{"formula": "amorphous InGaZnO4 generated with a cooling rate of 3 K/ps", "case": "In atom (bonded to 6 O at 2.08 to 2.27 Å), pristine, quenched model 7", "xc": "HSE06 on r2SCAN geometries", "remark": "such values missed their lab check, which had only other elements; a learned potential made the glass; the sign means little, as η is near 1", "¹¹⁵In quadrupolar coupling constant C_Q [MHz]": -184}